We ran r2SCAN+D3(BJ) on NiIrSr2 (R3m) and found that its minimum optical phonon frequency ω_min at the Γ point (imaginary modes negative) is 80.18 1/cm.
When ordered In0.75Al0.25As0.75Sb0.25 (Pmm2) is calculated with r2SCAN, the formation enthalpy is -0.4 eV per atom.
When IrCeSi3 (I4mm) is calculated with PBEsol+U+SOC (remark: doubtful), the maximum local spin moment is 0.133 μB.
We ran r2SCAN on TiTa3Zr4Ge4 (I-42m) and found that its minimum optical phonon frequency ω_min at the Γ point (imaginary modes negative) is 71.11 1/cm.
When TiVMoRu (F-43m) is calculated with M06-SX, the density of states within about 0.2 eV of the Fermi energy is 0.572 states/eV per atom and the average electron speed at the Fermi level is 5.924 10⁵ m/s.
We ran HSE12s+SOC on Ta4WMoPt2 (Amm2) and found that its density of states within about 0.2 eV of the Fermi energy is 0.486 states/eV per atom.
When Li2GaAlSe4 (I-42m) is calculated with PBEsol, the effective mass of electrons is 0.20 m₀.
When Ag2LiSbS4 (I-4) is calculated with SOGGA11, the bulk modulus K is 27 GPa.